1. FeIr6Cu [P4/mmm], -3.6% uniaxial strain along [110]: r2SCAN meta-GGA mean transverse strain ε_trans 1.087 %
2. NiAgGa4 [P4/mmm], -1% uniaxial strain along [001]: r2SCAN meta-GGA mean transverse strain ε_trans 0.423 %
3. trigonal Nb₃Mn₅Co₃Zn [P3m1], -0.75% [0001] uniaxial strain: GGA-PBEsol mean transverse strain ε_trans 0.232 %
4. PuAl3 [R-3m], +1.2% uniaxial strain along [11-20]: GGA-PBEsol (remark: not the ground state) mean transverse strain ε_trans -0.300 %
5. tetragonal ordered SrPt₂Ga₁.₅Al₀.₅ [P-4m2], -1% [001] uniaxial strain: r2SCAN meta-GGA mean transverse strain ε_trans 0.524 %
6. rhombohedral Be₂HgZn₂Se₅ [R3m], -0.75% [11-20] uniaxial strain: r2SCAN meta-GGA mean transverse strain ε_trans 0.209 %
7. hexagonal TaCu₅ [P-62m], +1% [0001] uniaxial strain: r2SCAN meta-GGA mean transverse strain ε_trans -0.209 %
8. tetragonal scheelite bismuth vanadate, -1% [001] uniaxial strain: HSE06 hybrid DFT mean transverse strain ε_trans 0.300 %